At the r²SCAN and r²SCAN+rVV10 level, tetragonal ordered Hg0.25Cd0.75Te (I-42m, no. 121) (remark: signs depend on the cell's orientation) shows a Pockels tensor component r63 (electronic part) of 7.13 pm/V and a Pockels tensor component r41 (electronic part) of 7.16 pm/V.
According to r²SCAN+U, triclinic PrMnGeO5 (P-1, no. 2) has a constant-volume specific heat capacity at 298 K of 0.433 J/g·K.
According to r²SCAN, monoclinic Sr2BiAuO6 (strontium bismuth gold oxide) (C2/m, no. 12) has a wavenumber ν̃ of the most intense IR line of 603 cm-1, an integrated intensity of the strongest infrared absorption band of 1280 km/mol, a sum of infrared (IR) band intensities of 6168 km/mol and a highest infrared-active longitudinal optical mode frequency of 692 cm-1.
At the r²SCAN + SOC level, n-type carriers in α-samarium metaborate shows a Seebeck coefficient α for a doping density of 1e+18/cm³ at 900 K of -798 μV/K, a Seebeck coefficient α for a doping density of 1e+19/cm³ at 900 K of -599 μV/K, a Seebeck coefficient α for a doping density of 1e+20/cm³ at 900 K of -401 μV/K and a Seebeck coefficient α for a doping density of 1e+21/cm³ at 900 K of -202 μV/K.
According to HSE06 + SOC, n-type carriers in monoclinic BaSrGaGeN (P21/m, no. 11) has a Seebeck coefficient α for a doping density of 1e+18/cm³ at 600 K of 37 μV/K, a Seebeck coefficient α for a doping density of 1e+19/cm³ at 600 K of -324 μV/K, a Seebeck coefficient α for a doping density of 1e+20/cm³ at 600 K of -188 μV/K and a Seebeck coefficient α for a doping density of 1e+21/cm³ at 600 K of -53 μV/K.
According to r²SCAN+U and HSE06, triclinic Zn2MnSbO6 (P1, no. 1) (remark: signs depend on the cell's orientation) has a piezoelectric strain constant d11 of 0.6 pC/N, a piezoelectric strain constant d12 of 0.1 pC/N, a piezoelectric strain constant d13 of 0.0 pC/N, a piezoelectric strain constant d14 of 0.3 pC/N, a piezoelectric strain constant d15 of 5.9 pC/N and a piezoelectric strain constant d16 of 1.5 pC/N.
At the r²SCAN+rVV10 level, monoclinic CuHgInTe3 (copper mercury indium telluride) (Cm, no. 8) (remark: without LO-TO splitting) shows an ω_max(Γ) of 178 cm-1.
At the r²SCAN+U and HSE06 level, trigonal LaCoIrO6 (lanthanum cobalt iridium oxide) (P312, no. 149) (remark: signs depend on the cell's orientation) shows an e14 coefficient of -0.47 C/m2 and an e22 coefficient of -0.08 C/m2.
According to r²SCAN, CaMgZnF6 (P-31c) has an average phonon frequency of the Ca atoms of 225 cm-1, an average phonon frequency of the Mg atoms of 354 cm-1, an average phonon frequency of the Zn atoms of 194 cm-1 and an average phonon frequency of the F atoms of 286 cm-1.
According to r²SCAN, B2 lead sulfide (remark: has imaginary modes) has a wavenumber of the most imaginary phonon mode of -151 cm-1.
According to r²SCAN, γ-eucryptite (LiAlSiO4) (Pc) has a Kurtz–Perry effective second-harmonic generation coefficient d_KP of 0.15 pm/V, a largest nonlinear optical coefficient d with fundamental and second harmonic polarised in the same direction of 0.27 pm/V and a Miller's rule coefficient Δ of 0.048 pm/V.
According to r²SCAN, CaBiSbO6 (P-31c) has a mean Ca on-site force constant of 99 N/m, a mean Bi on-site force constant of 498 N/m, a mean Sb on-site force constant of 564 N/m and a mean O on-site force constant of 207 N/m.